HSE run on wurtzite AlN, Ti atom occupying an Al lattice site, charge -1, spin 1, about C3v symmetry, nucleus: N with 4 Al at 1.89 Å, 4.26 Å from the atom with the most spin, mean of 6 alike finished: ¹⁴N isotropic hyperfine coupling constant = 0.41 MHz, ¹⁴N anisotropic hyperfine constant b (A∥ = a + 2b) = 0.07 MHz, quadrupolar coupling constant C_Q for nitrogen-14 = -0.18 MHz, EFG asymmetry (V_xx − V_yy)/V_zz = 0.27, net spin within the atom's Voronoi cell = 0.001 electrons
PBEsol on HSE06 geometries run on diamond cubic Si (Fd-3m, no. 227), Sn-Cr pair (Sn_{Si}–Cr_{i}), charge +1, spin 5/2, about C2v symmetry, nucleus: Si with 4 Si at 2.33 to 2.35 Å, 4.8 Å from the atom with the most spin, mean of 2 alike (remark: the isotropic part lacks core polarization) finished: isotropic hyperfine constant a(²⁹Si) = -3.16 MHz, ²⁹Si anisotropic hyperfine parameter b (with A∥ = a + 2b) = -0.40 MHz
RPBE//rev-vdW-DF2 run on reaction Ir(MeCp)(cod)* → Ir(MeCp)* + cod* on Ir(111) precovered with 5.6 CO per nm², 1.61 nm² cell, cod: 1,5-cyclooctadiene (remark: a lower path, on which other bonds change too, may exist; DFT didn't follow the whole path) finished: saddle-point energy with respect to the gaseous reactant = 3.46 eV
r2SCAN+rVV10 run on Hf0.5Zr0.5O2 with the monoclinic P21/c structure and dual cation substitution by La (9.38%) and P (9.38%), zero stress, one Hf13Zr13La3P3O64 special quasirandom structure (SQS) finished: ε_r^S (static, mean) = 21.7, smallest eigenvalue of the static ε_r tensor at zero strain change = 18.3, intermediate principal static dielectric constant at constant strain = 20.5, highest principal static relative permittivity at constant strain = 26.4
RPBE ΔSCF on r2SCAN+rVV10 geometries run on clean Mo(110) surface, surface Mo atom (bonded to 10 Mo, and to N, C and Co of the adsorbate; 0.2 Å above the adsorbate-free surface's top heavy atom; one of 2 alike) beside intact adsorbed Co(CO)3(NO), adsorption density 0.89 nm⁻² (remark: its lab check passed, but had no case like this) finished: BE(Mo 3d5/2) relative to the Fermi edge with single-line experimental calibration = 227.97 eV, Mo 3d5/2 chemical shift referenced to the substrate's own Mo 3d5/2 line = 0.07 eV
DD-PBE0 on HSE06 geometries run on bixbyite Y2O3, Hf atom occupying an Y lattice site, charge 0, spin 1/2, on the Y site with 6 O at a mean 2.28 Å, about C1 symmetry, nucleus: Y with 6 O at 2.27 to 2.36 Å, 3.82 Å from the atom with the most spin finished: net spin within the atom's Voronoi cell = 0.120 electrons
r2SCAN+rVV10 run on 2H-MoTe2 (P63/mmc), Rh on Mo's site finished: d_min(Rh–Te), q = -1 = 2.64 Å, rhodium displacement from the lattice site in the -1 charge state = 0.24 Å
HSE run on m-HfO2, interstitial W atom, total spin moment of 0 μB in the +4 charge state and 1 μB in the +3 charge state (remark: the spin is unsure; a lower electronic state was found; an unsure charge correction; the host also self-traps holes; such barriers missed their lab check, and real ones can be far lower) finished: height of the crossing point above the initial-state minimum in the configuration coordinate diagram, hole capture at q = +3 = 0.54 eV, non-radiative hole-capture barrier by Marcus theory, starting from charge state +3 = 0.49 eV
HSE run on zinc blende GaAs, Ag interstitial migration, path: the lowest for long-range travel, charge +1 (remark: a rival form or path lies close; the same calculation in r2SCAN missed its lab check) finished: ΔV_m (> 0 if the migration barrier rises under compression) = 4.1 Å^3, slope of migration energy vs. tensile biaxial strain in the (001) plane = -21 meV/%, minimum strain derivative of the migration barrier over orientations, uniaxial stress along [110] (tensile strain positive) = -24 meV/%, max. dE_m/dε over orientations (uniaxial stress ∥ [110], tensile ε > 0) = 4 meV/%
LC-ωPBE-D3(BJ)/SMD//B3LYP-D4 with no outer waters and a literature proton hydration energy run on the aqueous equilibrium [Mg(C6H5O2)(H2O)4]⁺ ⇌ [Mg(C6H4O2)(H2O)4] + H⁺, ligand, in any protonation state: catecholate (remark: the same calculation in ωB97M-V/SMD missed its lab check; the method's mean absolute error on like measurements is 4.1 log units) finished: negative base-10 logarithm of the acid dissociation constant at 25 °C = 10.9
rev-vdW-DF2 run on p(2×2)-O on Ru(0001) at a quarter monolayer in hcp hollows, band of the C-H stretch of CH3 bonded to N (the 3rd highest in wavenumber of 4 such; one mode per cell) at the reacting site after the step Hf(NMe2)4 → Hf(NMe2)3* + NMe2*, 1.0 nm² supercell (remark: such values missed their lab check in r2SCAN+rVV10; the product may have lower forms) finished: harmonic frequency = 2755 cm-1
HSE run on wurtzite GaN (P6_3mc, no. 186), Mn-F pair (Mn_{Ga}–F_{i}), lowest-energy structure taken separately for each charge (remark: not checked against measurements) finished: ΔE_f (q = 0) at a hydrostatic volume change ΔV/V_0 = -1.5% = 130 meV, ΔE_f (q = 0) at a hydrostatic volume change ΔV/V_0 = +1.5% = -126 meV, strain-induced shift in formation energy under -2% in-plane biaxial strain on (001), charge state q = 0 = 160 meV, strain-induced shift in formation energy under +2% in-plane biaxial strain on (001), charge state q = 0 = -176 meV, E_form(ε = -1%) − E_form(ε = 0), uniaxial σ ∥ [100], q = 0, lowest-energy orientation = 9 meV, E_form(ε = +1%) − E_form(ε = 0), uniaxial σ ∥ [100], q = 0, lowest-energy orientation = -38 meV
HSE run on Si(001) with an overlayer of Si4O5N2, added O atom (bonded to 2 Si at 1.64 Å with an angle of 122°; 3.6 Å into the amorphous Si4O5N2 from the interface) at an N dangling bond (backed by two Si) with O in place of the N (charge 0; 3.6 Å into the amorphous Si4O5N2 from the interface) in a stack (remark: one small model of the interface) finished: ground-state O partial charge from intrinsic atomic orbitals = -0.91 e
r2SCAN on HSE06 geometries run on alpha-Al2O3 (R-3c, no. 167), C-Ga pair (C_{Al}–Ga_{Al}), charge state +3, total spin 1, approximate point group C1 finished: integrated spin density summed over all Al sites = -0.04 electrons, integrated spin density summed over all C sites = 0.00 electrons, integrated spin density summed over all Ga sites = 0.00 electrons, integrated spin density summed over all O sites = 2.04 electrons
ωB97M-V/SMD//B3LYP-D4 run on aqueous reaction Si(OH)3-OH + H3PO4 (Si-O bond cleavage), associative attack at 1 molar etchant, with 6 more water molecules included explicitly (remark: this method missed its lab check) finished: Gibbs free energy change from the separated reactants to the product complex at 25 °C = 15.7 kJ/mol
PBEsol on r2SCAN geometries run on cubic AuAl2 (Fm-3m, no. 225), Li atom occupying an Al lattice site, chemical potentials bounded by the elemental phases or spontaneous vacancy formation, competing compounds not considered (remark: not checked against measurements) finished: heat of solution of bulk lithium at the Au-rich limit = -0.48 eV, heat of solution of bulk lithium at the Al-rich limit = 0.20 eV